Hf3Al3C5 (P63/mmc, hexagonal), relaxed using the r2SCAN functional
functional: LAK + Boltzmann transport with a constant mean free path
remark: not checked against measurements
three-axis average of the transverse orbital MR at a field-mean free path product of 100 T nm: 0.75 %
three-axis average of the transverse orbital MR at a field-mean free path product of 1000 T nm: 45 %
three-axis-averaged longitudinal orbital magnetoresistance at Bλ = 100 T·nm: 0.016 %
three-axis-averaged longitudinal orbital magnetoresistance at Bλ = 1000 T·nm: 0.60 %

amorphous InGaZnO4 of low density (5.24 g/cm³), In atom (neighbours O at 2.09, 2.12, 2.13, 2.16 and 2.26 Å; nearest metal In at 3.16 Å; 4.21 Å from the defect) at an O vacancy (charge +1; the missing O was bonded to 2 Ga and 1 Zn; nearest metals Ga at 1.8 Å, Ga at 1.8 Å, Zn at 2.2 Å, Ga at 3.2 Å and In at 3.4 Å)
functional: HSE06 on r²SCAN geometries
remark: not checked against measurements; a learned potential made the glass; this method's Ga and In couplings were 30 to 70% too small in two measured radicals; the isotropic part lacks core polarization; this form is never the stable one in HSE06
¹¹⁵In Fermi contact hyperfine coupling: 100 MHz
¹¹⁵In hyperfine interaction along the principal axis of weakest coupling: 96.0 MHz
intermediate-magnitude principal value of the ¹¹⁵In hyperfine tensor: 97.0 MHz
principal ¹¹⁵In hyperfine coupling constant of greatest magnitude: 108 MHz